Computed values

Ag₃Ge₅P₆ (I4̄3m, No. 217), (100) face; r²SCAN; WF 4.66 eV
Ce₃TlO (Pm3̄m, No. 221), (310) face; r2SCAN+rVV10; WF 2.86 eV
NiAs-type NbS (P63/mmc), (10-11) surface; r²SCAN; WF 3.58 eV
Co₄Ni (I4/m, No. 87), (120) face; r²SCAN; WF 4.45 eV
ordered RhIn₀.₂Ga₀.₈ (P4/mmm, No. 123), (110) face; r²SCAN; WF 4.77 eV
SrGaN (P4/nmm), (110) surface; r²SCAN; WF 2.90 eV
Y₂Pt₃Cu (P6₃/mmc, No. 194), (112̄2) face; r²SCAN; WF 3.58 eV
CaCu3Se3 (R-3), (10-11) surface; r²SCAN; WF 5.23 eV
MgZrAl2 (P4/mmm), (111) surface; r²SCAN; WF 4.26 eV
LiSrPd₂As₂ (P3̄m1, No. 164), (011̄2) face; r²SCAN; WF 3.97 eV
SrPdGa₃ (Cmcm, No. 63), (111) face; PBEsol; WF 2.80 eV
LuAgSb₂ (P4/nmm, No. 129), (111) face; r²SCAN; WF 4.35 eV
TiMoN2 (Pnma), (012) surface; r²SCAN; WF 3.43 eV
La₃Ni (Pnma, No. 62), (010) face, no spin; r2SCAN+rVV10; WF 2.79 eV
CuAu7 (Fm-3m), (110) surface; r²SCAN; WF 5.02 eV
SrRh₃Sb₂ (C2/m, No. 12), (201) face; PBEsol; WF 2.92 eV